Calculated properties

1. PrNbO4 (space group C2/c): HSE06 (remark: 4f levels left out) calculated E_g 5.40 eV
2. triclinic nickel oxide (Ni5O8) (space group P-1): r2SCAN+U calculated E_g 0.25 eV